Calculated properties

Crystal & Symmetry & Method & Remark & Mixing energy relative to Zr$_{2}$Pt$_{2}$S$_{3}$Se$_{5}$ and Zr$_{2}$Pt$_{2}$Te$_{3}$Se$_{5}$ in the Pm structure [meV/atom] \\
\hline
Zr2Pt2TeS2Se5 & Pm & MACE-MPA-0 (machine-learned potential) & doubtful: it includes the strain energy of another functional's geometry & 74.11 \\